DFT (LDA) gives a Lu atom occupying a Hf lattice site (Lu_Hf) in 1T-HfS2 (under +3% of biaxial strain in the (0001) plane, 1 in 9) (remark: doubtful) a total magnetic moment per cell of 0.006 Bohr magnetons and a maximum local spin moment of 0.000 Bohr magnetons.

DFT-PBEsol gives a Li atom occupying a Mg lattice site (Li_Mg) in Mg2ZnO3 (I4/mmm) (under +1.6% of biaxial strain in the (001) plane, 25% Li) (remark: doubtful) a total magnetic moment per cell of 0.428 Bohr magnetons and a maximum local spin moment of 0.097 Bohr magnetons.

PBE+D3(BJ) gives a Ge atom occupying a Ga lattice site (Ge_Ga) in ordered In0.5Ga0.5Se (P6_3mc) (under -1.5% of biaxial strain in the (0001) plane, 1 in 8) (remark: doubtful: the moment doesn't fit the electron count, so bands are partly filled on this k-mesh) a total magnetic moment per cell of 0.689 Bohr magnetons and a maximum local spin moment of 0.073 Bohr magnetons.

r2SCAN+rVV10 predicts that a N atom occupying an O lattice site (N_O) (next to 1 Ge) in Ni4TiGeO8 (F-43m) (3.12% N) (remark: not the ground state) has a total magnetic moment per cell of 31 Bohr magnetons and a maximum local spin moment of 1.626 Bohr magnetons.

DFT-PBEsol gives a Zn atom occupying an In lattice site (Zn_In) (4-fold site) in In2CS (R3m) (1 in 14) (remark: doubtful: a missing or small moment may come from starting with too little spin, or none) a total magnetic moment per cell of 0.000 Bohr magnetons and a maximum local spin moment of 0.000 Bohr magnetons.

DFT (LDA) gives a neutral Ge monovacancy (V_Ge) in ordered Si0.5Ge0.5O2 (Cmmm) (under -2.25% of biaxial strain in the (001) plane ({001} on the underlying tetragonal axes), 24-atom cell) (remark: doubtful: the moment doesn't fit the electron count, so bands are partly filled on this k-mesh) a total magnetic moment per cell of 2.137 Bohr magnetons and a maximum local spin moment of 0.481 Bohr magnetons.

DFT-PBE predicts that a Sb atom occupying a Si lattice site (Sb_Si) (site 2 of 4) in Si6CGe5 (Pmm2) (1 in 12) (remark: doubtful) has a total magnetic moment per cell of 0.476 Bohr magnetons and a maximum local spin moment of 0.047 Bohr magnetons.

DFT-PBEsol gives a neutral Zn monovacancy (V_Zn) in ZnS (Imm2) (under +0.75% of biaxial strain in the (110) plane, 32-atom cell) (remark: doubtful: the moment doesn't fit the electron count, so bands are partly filled on this k-mesh) a total magnetic moment per cell of 0.889 Bohr magnetons and a maximum local spin moment of 0.088 Bohr magnetons.

DFT-PBEsol predicts that an Al atom occupying a Cd lattice site (Al_Cd) in a sheet of CdI2 (under +2.25% of biaxial strain in its plane, 14.3% Al) (remark: doubtful) has a total magnetic moment per cell of 1 Bohr magnetons.

DFT-PBE predicts that a neutral W vacancy in WMoSeTe3 (P3m1) (24-atom cell) has a total magnetic moment per cell of 0.000 Bohr magnetons and a maximum local spin moment of 0.000 Bohr magnetons.

DFT-PBEsol predicts that a neutral Si vacancy in YLuSi2O7 (C2) (33-atom cell) has a total magnetic moment per cell of 4 Bohr magnetons and a maximum local spin moment of 0.868 Bohr magnetons.

DFT-PBEsol gives Zr substituting for Sc in Sc2InAl2N5 (R-3m) (25% Zr) (remark: doubtful) a total magnetic moment per cell of 0.225 Bohr magnetons and a maximum local spin moment of 0.068 Bohr magnetons.

DFT (LDA) predicts that neutral antisite Ca on the Sb sublattice (Ca_Sb) in CaMn2Sb2 (P-3m1) (under -2.4% of biaxial strain in the (0001) plane (on the ordered crystal's own axes), 30-atom cell) has a total magnetic moment per cell of 0.135 Bohr magnetons and a maximum local spin moment of 3.817 Bohr magnetons.

PBE+D3(BJ) gives neutral antisite P on the Zn sublattice (P_Zn) in Nowotny–Juza LiZnP (24-atom cell) (remark: doubtful) a total magnetic moment per cell of 0.318 Bohr magnetons and a maximum local spin moment of 0.096 Bohr magnetons.

DFT-PBE gives a Ca atom occupying an Y lattice site (Ca_Y) in LaYO3 (P3m1) (25% Ca) a total magnetic moment per cell of 1 Bohr magnetons and a maximum local spin moment of 0.084 Bohr magnetons.

PBE+D3(BJ) gives Sb substituting for S (site 1 of 3) in TiSnS3Se (P3m1) (under +1.6% of biaxial strain in the (0001) plane, 1 in 12) (remark: doubtful) a total magnetic moment per cell of 0.174 Bohr magnetons and a maximum local spin moment of 0.040 Bohr magnetons.

rSCAN predicts that Mg substituting for Al (site 3 of 5) in GaAl5P4Sb2 (Cm) (20% Mg) (remark: doubtful) has a total magnetic moment per cell of 0.331 Bohr magnetons and a maximum local spin moment of 0.117 Bohr magnetons.

DFT-PBEsol gives Mn substituting for Li in LiHS (Pmc21) (25% Mn) a total magnetic moment per cell of 4 Bohr magnetons and a maximum local spin moment of 3.463 Bohr magnetons.

DFT-PBE gives a Cl atom occupying a Se lattice site (Cl_Se) in SiSe2 (Ibam) (25% Cl) a total magnetic moment per cell of 1 Bohr magnetons and a maximum local spin moment of 0.227 Bohr magnetons.

PBE0 gives the neutral Al self-interstitial (Al_i) in GaAl6Sb7 (I-4m2) (28-atom cell) (remark: doubtful) a total magnetic moment per cell of 0.000 Bohr magnetons and a maximum local spin moment of 0.000 Bohr magnetons.

optB86b-vdW predicts that a neutral Si monovacancy (V_Si) (site 3 of 4) in GeSi2 (P-1) (24-atom cell) (remark: doubtful) has a total magnetic moment per cell of 0.110 Bohr magnetons and a maximum local spin moment of 0.016 Bohr magnetons.

DFT-PBEsol gives a N atom occupying an O lattice site (N_O) (5-fold site) in ordered Ba0.5Sr0.5TiO3 (R3m) (16.7% N) a total magnetic moment per cell of 1 Bohr magnetons.

revPBE+D3 gives a Br atom occupying a S lattice site (Br_S) in ordered GaTe0.25S0.25Se0.5 (P3m1) (1 in 4) (remark: doubtful: the moment doesn't fit the electron count, so bands are partly filled on this k-mesh) a total magnetic moment per cell of 0.554 Bohr magnetons and a maximum local spin moment of 0.089 Bohr magnetons.

PBE+D3(BJ) gives a neutral Mo monovacancy (V_Mo) (next to 3 S and 3 Se) in ordered MoS0.5Se1.5 (P3m1) (24-atom cell) (remark: doubtful) a total magnetic moment per cell of 0.375 Bohr magnetons and a maximum local spin moment of 0.060 Bohr magnetons.